Calculated properties

1. monoclinic ZrO2 (space group P21/c), C on O's site next to F on O's site, charge 0, spin 1/2, on the O site with 4 Zr at a mean 2.21 Å and the O site with 3 Zr at a mean 2.09 Å, about C1 symmetry, nucleus: Zr with 5 O at 2.03 to 2.30 Å, 1 C at 2.20 Å and 1 F at 2.35 Å, 2.2 Å from the atom with the most spin: HSE06 (remark: this charge is never the stable one; the isotropic part is numerically unsure by about 3 MHz; the isotropic part lacks core polarization) smallest-magnitude principal value of the ⁹¹Zr hyperfine tensor -19.1 MHz, ⁹¹Zr principal hyperfine coupling constant of intermediate magnitude -21.3 MHz, largest-magnitude principal value of the ⁹¹Zr hyperfine tensor -38.1 MHz